Simulation summary

crystal & space group & case & method & remark & result \\
\hline
wurtzite ZnO(10$\bar{1}$0), hydroxylated with 3.0 nm⁻² terminal OH, 3.0 nm⁻² bridging OH and 3.0 nm⁻² H$_{2}$O & - & reaction O-H* + Hf(NMe2)4 → O-Hf(NMe2)3* + HNMe2 (first ligand exchange), slab model with a 1.34 nm² lateral cell & RPBE//r²SCAN+rVV10 & not checked against measurements; includes a rearrangement after desorption & desorption energy of the gaseous product -0.96 eV \\
In at the Σ7 (0001) twist boundary in hexagonal close-packed Ru & - & Γ = 1/1.33 atoms/nm² & RPBE & the same calculation in r2SCAN missed its lab check & segregation energy from a substitutional site in bulk Ru (negative if bound) (most stable site) -0.80 eV \\
amorphous In-Ga-Zn oxide (In:Ga:Zn = 2:1:3) & - & O atom (bonded to 2 In and 2 Zn; 3.60 Å from the defect) at interstitial H (charge +1; as a hydroxyl; nearest metals Zn at 2.4 Å, Ga at 2.4 Å, In at 2.4 Å, Zn at 2.6 Å and In at 2.7 Å) & r²SCAN & not checked against measurements; a learned potential made the glass; includes a lasting rearrangement of the glass; without the cell's charged background, about 0.2 eV higher per unit of positive charge; with the core hole its sign may differ & initial-state O 1s binding-energy shift (relative to its element's mean in the defect-free film) -0.02 eV; initial-state O 1s binding-energy shift (relative to the same atom without the defect) 0.32 eV \\
Ge-O bond breaking by H2O in the water-solvated Ge(SiH$_{3}$)$_{3}$-OH cluster model of SiGe & - & in pure water, 3 extra waters treated explicitly, associative pathway other than the most favorable one found & LC-ωPBE-D3(BJ)/SMD//B3LYP-D4 & this method missed its lab check & Gibbs energy barrier at 25 °C (largest rise from the reactants or any minimum reached first) 111.0 kJ/mol \\
HfSiO4 & I41/amd & N on O's site, net spin 1 μB at charge +4 and 2 μB at charge +3 & HISS & it has rearranged away from the named sites; the same atoms are lower as another defect; one charge is never the lowest (negative U); the spin is unsure & mass-weighted displacement ΔQ between the charge states (+4/+3) 10.21 amu^½ Å; largest displacement of an atom between the charge states (+4/+3) 1.23 Å \\
hydroxylated monoclinic HfO$_{2}$($\bar{1}$11) surface bearing 2.3 terminal OH and 2.3 bridging OH per nm² & - & reaction O-H* + AlBr3 → O-AlBr2* + HBr (first ligand exchange), simulation box cross-sectional area: 1.31 nm2 & rev-vdW-DF2//r²SCAN+rVV10 & not checked against measurements; other bonds change too; that state lies past the path's highest saddle & adsorption energy before reaction (negative if bound) -2.91 eV \\
GeS$_{2}$ in non-crystalline form & - & reaction S-S + HCl → S-Cl + H-S of one molecule with one S-S bond, at one 2.06 Å bond picked for a low transition state, with the attacked S bonded to 1 S and 1 Ge, and the leaving S to 2 S at an angle of 107° to the bond & rev-vdW-DF2 on r²SCAN+rVV10 geometries & barely checked against measurements; a learned potential made the glass; probably about 0.2 eV too low, to judge by coupled cluster on molecules; the highest of 3 saddles; a higher saddle may lie on the way & transition-state energy (relative to the free gas and the empty glass) 0.93 eV; activation barrier (from the molecule's lowest state beside the bond) 1.05 eV \\
the gas-phase dissociation Al(NMe2)3 → Al(NMe2)2 + NMe2 & - & - & CCSD(T)//ωB97X-D3(BJ) & not checked against measurements & bond dissociation energy at 0 K 4.02 eV \\